First-principles data

compound	symmetry	case	method	remark	E$_f$ [eV per atom]
MgGe$_2$	R$\bar{3}$m	-	RPA@r2SCAN	doubtful: it includes the strain energy of another functional's geometry	-0.04
AuNi$_5$	P4/mmm	-	PBEsol	-	0.09
Sr2Mn2OSe2F2	I4/mmm	spins ferromagnetic	BEEF-vdW	doubtful: it includes the strain energy of another functional's geometry	-2.20
Ba4AlInSn2Sb2	Pm	-	PET-OMAD-S (machine-learned potential)	-	-0.72